Calculated properties

Within DFT (r2SCAN), Zr2Rh25 [Immm] (close pair) is found to have a N(E) within ~0.4 eV of EF of 1.193 states/eV per atom.

Rhenium on the silicon site (site 2 of 2) in palladosilicide (Pd2Si) (Re doping level: 11.1%) was studied in mBEEF, where its N(E) within ~0.4 eV of EF equals 0.315 states/eV per atom.

NbMoAs2 (niobium molybdenum arsenide) [Pc] was studied in DFT (r2SCAN), where its N(E) within ~0.4 eV of EF equals 0.493 states/eV per atom, its Hill-averaged shear modulus GH equals 102.1 GPa, its VRH Young's modulus equals 258.3 GPa, its isotropic Poisson ratio (VRH) equals 0.265, its longitudinal wave velocity of the polycrystalline aggregate equals 6.183 km s⁻¹ and its transverse wave speed cT in a polycrystalline solid equals 3.497 km s⁻¹.

Within DFT (r2SCAN), selenium on the chlorine site (site 1 of 2) in Fr2TaSCl5 [I4mm] (1 out of 20) is found to have a M_tot per cell of 1 μ_B and a maximum atom-resolved spin moment of 0.516 μ_B.